Computed values

compound, symmetry, system, theory, remark, E_form [eV]
YScSe2, #123, "neutral antisite Se on the Sc sublattice (Se_Sc), 32-atom cell, μi = μi(pure element)", MACE-MPA-0 (machine-learned potential), -, 0.9
MgPd6Zn5, #65, "neutral antisite Mg on the Zn sublattice (Mg_Zn) (site 3 of 3), 36-atom cell, μi = μi(pure element)", WC, doubtful: it includes the strain energy of another functional's geometry, -0.3
La4Pt, #87, "neutral Pt vacancy (V_Pt), Pt-rich limit, 25-atom supercell", r²SCAN+SOC, doubtful: it includes the strain energy of another functional's geometry, 2.6
Ti2MoC2Si, #187, "neutral Ti vacancy (V_Ti) (3-fold site), 48-atom cell, μi = μi(pure element)", r²SCAN, -, 5.2